Computed values

- vacancy-ordered double perovskite PtRb2Cl6: HSE06 theoretical E_g^dir 3.26 eV
- ZnLuCsSe3 in Cmcm: HSE06 theoretical E_g^dir 3.17 eV
- CsY(SO4)2 in P-3: HSE06 theoretical E_g^dir 7.46 eV, crystallographic density D_x 3.08 g/cc, ΔE vs. competing phases -30 meV/atom
- OsKCs2O6 in Fmm2: r2SCAN theoretical E_g^dir 1.47 eV
- CsSb in P3121: HSEsol theoretical E_g^dir 1.63 eV, crystallographic density D_x 4.37 g/cc, ΔE vs. competing phases 54 meV/atom [experiment: CsSb (P212121): band gap = 0.8 eV, density = 4.58 g/cm³ (X-ray)]
- Nd2Te3 in Pnma: HSEsol (remark: 4f levels left out) theoretical E_g^dir 0.26 eV [experiment: Nd2Te3 (Th3P4 type, I-43d): band gap = 0.6 eV]
- Ti(TeO3)2 in P21: HSE06 theoretical E_g^dir 4.16 eV
- LiCs2As in Cmcm: HSE06 theoretical E_g^dir 1.43 eV
- Fe2OF4·4H2O in Immm: r²SCAN+U+rVV10 theoretical E_g^dir 3.47 eV
- Sn3Ge2Sb2Te8 in P-3m1: HSE06 theoretical E_g^dir 0.53 eV
- MnBeO2 in Pna21: r2SCAN theoretical E_g^dir 2.93 eV
- Al2Se3 in Cc: HSEsol theoretical E_g^dir 2.97 eV, crystallographic density D_x 3.96 g/cc [experiment: Al2Se3 (defect wurtzite, P63mc): band gap = 3.1 eV (300 K), density = 3.91 g/cm³]
- Be2MgO3 in Cc: HSE06 theoretical E_g^dir 7.21 eV, crystallographic density D_x 3.03 g/cc
- Mn2Sb6Se11 in P-3m1: r²SCAN+rVV10 theoretical E_g^dir 0.14 eV
- Na2LiScO2N6 in Cm: r²SCANh theoretical E_g^dir 5.10 eV, crystallographic density D_x 2.59 g/cc, ΔE vs. competing phases 73 meV/atom
- MoSi2O9As in Ccc2: HSE06 theoretical E_g^dir 3.02 eV, crystallographic density D_x 3.45 g/cc
- GaMgSe2Br in P3m1: HSE06 theoretical E_g^dir 1.98 eV
- pyrochlore Zr2Nd2O7: r2SCAN (remark: 4f levels left out) theoretical E_g^dir 4.12 eV
- AcSI in P21/c: HSE06 theoretical E_g^dir 3.88 eV
- SnSrBa3TeS4 in P4/nmm: r2SCAN theoretical E_g^dir 0.76 eV
- Cr2Rb3H9 in R3m: r²SCAN+rVV10 theoretical E_g^dir 3.05 eV
- TbTlS2 in R-3m: HSE06 (remark: 4f levels left out) theoretical E_g^dir 3.18 eV
- WOCl4 in I4: r²SCAN+D4 theoretical E_g^dir 2.31 eV
- Mg2PCl in R-3m: HSE06 theoretical E_g^dir 1.97 eV